Simulation summary

Crystal & Case & Theory & Remark & Result \\
\hline
Si$_{2}$H$_{6}$* dissociation to 2 SiH$_{3}$* on Mo(321) pre-covered with 10.8 F atoms/nm² & supercell area of 1.11 nm² & harmonic transition-state theory on optB88-vdW//rev-vdW-DF2 & the same calculation in rev-vdW-DF2 missed its lab check on clean surfaces' barriers; the layer rearranges into a higher form than its reference, and a lower one may exist; the barrier may be too low, as DFT didn't follow the whole path & log₁₀(k_−1/s⁻¹), reverse step, per site with θ = 1 for each reacting adsorbate, T = 300 °C 2.7; log10 of the reactive sticking probability at 300 °C, assuming no blocking by the layer -3.2 \\
splitting of surface-bound SiH$_{2}$Cl$_{2}$ into adsorbed SiHCl$_{2}$ and one hydrogen adatom on the silicon-terminated (110) face of Mo$_{3}$Si precovered with 8.9 chlorine atoms per square nanometer & supercell area of 1.35 nm² & harmonic transition-state theory on optB88-vdW//rev-vdW-DF2 & the same calculation in rev-vdW-DF2 missed its lab check on clean surfaces' barriers; the layer rearranges into a higher form than its reference, and a lower one may exist; the barrier may be too low, as DFT didn't follow the whole path & log₁₀(k_−1/s⁻¹), reverse step, per site with θ = 1 for each reacting adsorbate, T = 300 °C 4.1 \\
the reaction SiH4* → SiH3* + H* on Si-terminated tetragonal MoSi2(112) precovered with 16.9 F per nm² & 1.24 nm² cell & harmonic transition-state theory on r2SCAN+rVV10//rev-vdW-DF2 & the same calculation in rev-vdW-DF2 missed its lab check on clean surfaces' barriers; the surface itself rearranges; the layer rearranges into a higher form than its reference, and a lower one may exist; the layer has a lower arrangement that the search missed; may include a further rebuilding of the surface & log₁₀(k_−1/s⁻¹), reverse step, per site with θ = 1 for each reacting adsorbate, T = 300 °C 2.9 \\
reaction HI* → H* + I* on Ru(0001) precovered with 0.6 cymene per nm² & 1.59 nm² cell, cymene: p-cymene & harmonic transition-state theory on rev-vdW-DF2 & this method missed its lab check on clean surfaces' barriers; the path may rise further; only an estimate, as no saddle converged & log₁₀(k_−1/s⁻¹), reverse step, per site with θ = 1 for each reacting adsorbate, T = 300 °C -7.7 \\